DFT results

Within AM05, ZnHfN2 (P3m1) (at 20 GPa) is found to have a calculated smallest direct gap of 2.910 eV. GeSbTe3 (R-3, No. 148) was studied in HSE06+D3(BJ), where its calculated smallest direct gap equals 0.411 eV. Within HSE06, GeVAsO6 (P312, No. 149) is found to have a calculated smallest direct gap of 0.920 eV and a hole effective mass (harmonic mean over directions) of 0.550 m_0. Cs2HgSnS4 (C2, No. 5) was studied in TPSSh, where its calculated smallest direct gap equals 2.729 eV. Within HSE06, Ge2ZrTiO8 (Cmm2, No. 35) (lattice fixed to that of Hf2ZrTiO8) is found to have a calculated smallest direct gap of 3.330 eV. CdPt3O6 (Cmmm, No. 65) was studied in HSE06, where its calculated smallest direct gap equals 1.140 eV. Within HISS, CsPbBiBr6 (P312, No. 149) is found to have a calculated smallest direct gap of 4.266 eV. Within r²SCAN, SrGa2B2O7 (R32, No. 155) is found to have a calculated smallest direct gap of 4.562 eV. Within PBEsol, LiAgIn2S4 (I-4, No. 82) (lattice fixed to that of LiAgGa2S4) is found to have a calculated smallest direct gap of 1.508 eV. Ca5B3O9F (Cm) was studied in HSE06, where its calculated smallest direct gap equals 6.053 eV. SO2 (P2_12_12_1, No. 19) (at 8 GPa) was studied in B3LYP, where its calculated smallest direct gap equals 4.040 eV. Within PBEsol0, CdMg3O4 (R-3m) is found to have a calculated smallest direct gap of 4.664 eV. YIn2ScN4 (Pm, No. 6) (lattice fixed to that of YIn2GaN4) was studied in M11, where its calculated smallest direct gap equals 7.480 eV. Within mBJ, RaMg2S2O (Immm, No. 71) is found to have a calculated smallest direct gap of 3.655 eV. Within HSE06+D3, LuHAt2 (P63/mmc) (at 1 GPa) is found to have a calculated smallest direct gap of 3.521 eV. Within HSE06, half-Heusler ScAuSn is found to have a calculated smallest direct gap of 1.732 eV. Within HSE06, Au6As2O6SeS (R3, No. 146) is found to have a calculated smallest direct gap of 2.059 eV and a hole effective mass (harmonic mean over directions) of 0.928 m_0. SC16 AlAs was studied in HSE06, where its calculated smallest direct gap equals 1.018 eV. As measured, AlAs (F-43m) has a smallest direct gap of 2.9 eV (300 K). Sn2PbGeSe2Te2 (Pm, No. 6) (biaxial ε∥ = -0.8%, (001) plane) was studied in HSE06, where its calculated smallest direct gap equals 0.677 eV. Within optB88-vdW, HfTiSe4 (P2/m) (+2% biaxial strain in the (100) plane, other dimensions held) (remark: doubtful: the gap is so narrow that the bands may be crossed or inverted) is found to have a calculated smallest direct gap of 0.179 eV. Within HSE06, SrPbCl2I2 (P-1) is found to have a calculated smallest direct gap of 3.946 eV. Within r²SCAN+D3(BJ), LaYTa2O8 (P2, No. 3) (biaxial ε∥ = +2.4%, (001) plane) is found to have a calculated smallest direct gap of 4.685 eV. Within HSE06@PBE, NaTaN2 (R-3m) (at 2.5 GPa) is found to have a calculated smallest direct gap of 3.165 eV. cubic Na3Sb (Fm-3m, No. 225) was studied in HSE06, where its calculated smallest direct gap equals 1.115 eV. Experimentally, Na3Sb (α, P63/mmc) has a band gap of 1.1 eV. Within GW (G0W0@HSE06), Zn4As2IBr (I-4, No. 82) is found to have a calculated smallest direct gap of 2.612 eV. Cs2AgRhCl6 (Fm-3m, No. 225) was studied in PBEsol0, where its calculated smallest direct gap equals 3.008 eV. Within LC-ωPBE, In2AlAsSb2 (P3m1, No. 156) (biaxial ε∥ = -1%, (0001) plane) is found to have a calculated smallest direct gap of 4.647 eV, an E_strained − E_unstrained of 2.534 meV/atom and a mean in-plane normal stress in the tension-positive convention of -1.410 GPa. In2O3 (P63/mmc) (at 2 GPa) was studied in LDA, where its calculated smallest direct gap equals 1.303 eV. Experiment gives In2O3 (Ia-3) at ambient pressure a band gap of 2.7 eV. NaRhS2 (P-3m1) (+2% uniaxial strain along [11-20]) was studied in PBE0, where its calculated smallest direct gap equals 2.919 eV. Be3ZnS2Se2 (R3m, No. 160) (biaxial ε∥ = -1.5%, (0001) plane) was studied in r²SCAN, where its calculated smallest direct gap equals 3.173 eV. Within ωB97X, AlAsO4 (Cmmm, No. 65) is found to have a calculated smallest direct gap of 8.807 eV. CH2N4 (P1) (at 6 GPa) was studied in rVV10, where its calculated smallest direct gap equals 4.810 eV.